{"compound": "SbBO₃", "space_group": "P2₁/c, monoclinic", "system": "at a temperature of 300 K", "method": "r2SCAN+rVV10", "median mean free path Λ of thermal energy carriers [nm]": 12, "median vg (heat carriers) [km/s]": 2.3, "median phonon lifetime (heat-carrying modes) [ps]": 4.9}
{"compound": "Ruddlesden-Popper Sr₂MnO₄", "method": "r2SCAN+U and PBEsol+U", "total (electronic + ionic) dielectric constant": 23.0}
{"compound": "SrCoOSe", "space_group": "P6₃mc, hexagonal", "system": "at a temperature of 300 K", "method": "r²SCAN", "phonon thermal conductivity along the a axis [W/(m·K)]": 9.2, "b-axis lattice thermal conductivity [W/(m·K)]": 9.2, "lattice thermal conductivity κl in the c direction [W/(m·K)]": 4.4}
{"compound": "Mg₂InVN₄", "space_group": "Pmn2₁, orthorhombic", "system": "electron transport", "method": "HSE06+SOC", "thermopower at 900 K for a doping level of 1e+18 cm⁻³ [uV/K]": -810, "thermopower at 900 K for a doping level of 1e+19 cm⁻³ [uV/K]": -611, "thermopower at 900 K for a doping level of 1e+20 cm⁻³ [uV/K]": -413, "thermopower at 900 K for a doping level of 1e+21 cm⁻³ [uV/K]": -215}
{"compound": "YSc₂AlS₆", "space_group": "R3, rhombohedral", "system": "at a temperature of 300 K", "method": "r²SCAN", "phonon thermal conductivity in the a direction inside one 100 nm grain [W/(m·K)]": 2.1, "b-axis lattice thermal conductivity of a single 100 nm grain [W/(m·K)]": 2.1, "κL along c in a single 100 nm grain [W/(m·K)]": 2.5}
{"compound": "BaSrMgP₂", "space_group": "Cmc2₁, orthorhombic", "method": "r2SCAN and r2SCAN+rVV10", "optical permittivity ε_opt": 7.36, "ionic dielectric constant": 7.34, "index of refraction": 2.71, "double refraction": 0.081, "below-bandgap Fresnel reflectance": 0.213, "electronic dipole polarizability [Å³ per formula unit]": 22.9}
{"compound": "Ba3Ag2Te4", "space_group": "C2/m", "system": "holes", "method": "HSE06+SOC", "thermopower at 600 K for a doping level of 1e+18 cm⁻³ [uV/K]": 573, "thermopower at 600 K for a doping level of 1e+19 cm⁻³ [uV/K]": 378, "thermopower at 600 K for a doping level of 1e+20 cm⁻³ [uV/K]": 203, "thermopower at 600 K for a doping level of 1e+21 cm⁻³ [uV/K]": 69}
{"compound": "FeSc(AsO₄)₂", "space_group": "I-4m2, tetragonal", "method": "r2SCAN+U", "Fe root mean square displacement (1D RMSD) at 0 K [Å]": 0.044, "Sc root mean square displacement (1D RMSD) at 0 K [Å]": 0.040, "As root mean square displacement (1D RMSD) at 0 K [Å]": 0.033, "O root mean square displacement (1D RMSD) at 0 K [Å]": 0.059}
{"compound": "CsMnAs", "space_group": "P4/nmm, tetragonal", "system": "at a temperature of 300 K", "method": "r2SCAN+rVV10", "phonon thermal conductivity along the a axis [W/(m·K)]": 3.8, "b-axis lattice thermal conductivity [W/(m·K)]": 3.8, "lattice thermal conductivity κl in the c direction [W/(m·K)]": 1.3}
{"compound": "Ir₃Si", "space_group": "I4/mcm, tetragonal", "method": "r²SCAN", "plasma frequency ωp [eV]": 2.6, "square root of the mean-square Fermi velocity [×10⁶ m/s]": 0.22, "logarithmic average phonon frequency ω_log [meV]": 16, "Allen–Dynes root-mean-square phonon frequency ω2 [meV]": 20, "electron-phonon coupling constant λ times mean square phonon energy [meV²]": 190, "phonon energy at 50% of the integrated e-ph coupling strength λ [meV]": 17}
{"compound": "Ba3CaGe2O6", "space_group": "P-3m1", "system": "electrons", "method": "r2SCAN+SOC", "thermopower at 600 K for a doping level of 1e+18 cm⁻³ [uV/K]": -710, "thermopower at 600 K for a doping level of 1e+19 cm⁻³ [uV/K]": -512, "thermopower at 600 K for a doping level of 1e+20 cm⁻³ [uV/K]": -317, "thermopower at 600 K for a doping level of 1e+21 cm⁻³ [uV/K]": -141}
{"compound": "SrInAlF₆", "space_group": "P312, trigonal", "method": "r²SCAN", "largest purely electronic Pockels coefficient rel [pm/V]": 0.92}